Simulation summary

Compound	System	Functional	Remark	Thermochemical threshold energy at 0 K [eV]
electron-induced dipolar dissociation of gaseous ZrCl4(NH3) into Cl⁻ and ZrCl3(NH3)⁺	-	PBE0-D3(BJ)//ωB97X-D3(BJ)	not checked against measurements	7.40
the gas-phase dissociative ionization e⁻ + CH2FCN → CH2FC⁺ (rearranged) + N + 2 e⁻	parent molecule: fluoroacetonitrile	PBE0-D3(BJ)//ωB97X-D3(BJ)	-	15.40
gas-phase dissociative ionization e⁻ + PtMe2(cod) → PtMe2⁺ + cod + 2 e⁻	cod: 1,5-cyclooctadiene	r2SCAN-D4//ωB97X-D3(BJ)	not checked against measurements	10.98
gas-phase dissociative electron attachment e⁻ + EtCpH → C6H7 (SMILES [CH2]C1=CC=CC1) + CH3⁻	parent molecule: 1-ethylcyclopentadiene	PBE0-D3(BJ)//ωB97X-D3(BJ)	not checked against measurements	2.88